- H-passivated Si(111) (one H per top-layer Si), recoil ejection of SiH from the surface, kick 25° from the outward normal at a random open azimuth to the group SiH as a whole, which has 3 Si-Si bonds to the surface and whose Si lies 1.50 Å below the highest atom, 1.15 nm² cell at 0 K, one trajectory after a recoil of 10.03 eV: r²SCAN molecular dynamics rise of the SiH (at 7.88 fs) 0.57 Å, rise of the SiH (at 15.02 fs) 1.03 Å, rise of the SiH (at 24.85 fs) 1.54 Å, rise of the SiH (at 37.5 fs) 2.04 Å, rise of the SiH (at 52.21 fs) 2.52 Å, rise of the SiH (at 71.81 fs) 3.03 Å